DFT results

## TaSbO$_5$ (space group Amm2)
revPBE results
relative energy E$_{rel}$ (reference: Cmcm ordering): 32.43 meV per atom